Al3N4Y (space group Cm), Zr substitutional on Y, an ordered alloy, with the pure elements as reservoirs | rev-vdW-DF2 with HSE06 band edges (remark: not checked against measurements) | formation energy ΔE_f with the Fermi level at the center of the bandgap: -1.15 eV | equilibrium charge state for a mid-gap Fermi level: 1 e
diamond cubic silicon, substitutional Ru atom, with the pure elements as reservoirs | r2SCAN with HSE06 band edges (remark: not checked against measurements) | formation energy ΔE_f with the Fermi level at the center of the bandgap: 0.94 eV | equilibrium charge state for a mid-gap Fermi level: 0.00 e